First-principles data

formula, space group, system, functional, remark, result
4H-silicon carbide, -, "substitutional copper on the silicon site (CuSi), 4H polytype, Si(h) site, q = -2, 1 unpaired electron, no phonon-carrier scattering, defect concentration 1×10²⁰ cm⁻³, directionally averaged", HSE06 (partly with r2SCAN force constants) + T-matrix and Boltzmann transport, "the same calculation in r2SCAN missed its lab check on dopants that give free carriers; leaves out scattering by the defect's spin or reorientation; rough, as its electronic state depends on the k-points", lattice thermal conductivity κL at 300 K in the mass-only approximation for defect scattering 271 W/mK
indium gallium zinc oxide, No. 160, "substitutional barium on the indium site (BaIn), ordered model, q = -1, n_def = 1×10²⁰ cm⁻³, without phonon-carrier scattering", r2SCAN + T-matrix and Boltzmann transport, "this method missed its lab check on dopants that give free carriers; the defect's scattering is probably a little low; the real, disordered material conducts heat much less well", κ_lat perpendicular to c at 300 K 21.9 W/mK; lattice thermal conductivity along the c axis at 300 K 14.9 W/mK